{"formula": "MoSe2", "case": "ultrathin sheet", "xc": "r²SCAN+rVV10", "mean in-plane Young's modulus of the sheet [N/m]": 113.2}
{"formula": "TaS2", "case": "ultrathin sheet", "xc": "PET-OMat-S (machine-learned potential)", "mean in-plane Young's modulus of the sheet [N/m]": 85.72}